Cd6S2SeTe3 (Cm, no. 8) was studied in Stillinger-Weber (force field), where its lowest optical phonon frequency at Γ (imaginary shown as negative) equals 57.06 cm⁻¹.
PtN2 (Pa-3) (+0.8% biaxial strain in the (001) plane) was studied in HSE06 hybrid DFT, where its volume per atom equals 9.2 A^3/atom.
Within HSE06 hybrid DFT, D0a MoNi3 is found to have an E_form of 0.08 eV per atom.
Within r2SCAN meta-GGA, FeCo3Ni3 (Cm) is found to have a N(E) within ~0.2 eV of EF of 0.899 states/eV per atom, a spin polarization near the Fermi level of -69.78 % and a maximum site-projected spin moment of 2.904 μB.
Within r2SCAN meta-GGA, ScHfBi (I4/mmm, no. 139) is found to have an E_form of -0.47 eV per atom.
A 2D slab of ordered GeSe0.5Te0.5 (+1.5% in-plane biaxial strain) was studied in evGW0@PBEsol, where its calculated direct band gap equals 1.275 eV.
CdMnS2 (Cm, no. 8) was studied in DFT-LDA, where its net spin moment equals 0.00 Bohr magnetons per atom.
Ni2In3 (P-3m1, no. 164) (uniaxial [0001] strain of +1.2%) was studied in DFT (PBEsol), where its N(E) within ~0.2 eV of EF equals 0.329 states/eV per atom and its σ (uniaxial, tension positive) equals 2.118 GPa.